Simulation summary

Calculations on Mn2FeCoHfZrSi4 (P2) with r2SCAN yield an average distance from Fe to its 4 nearest neighbors of 2.343 Å and an average distance from Co to its 4 nearest neighbors of 2.323 Å.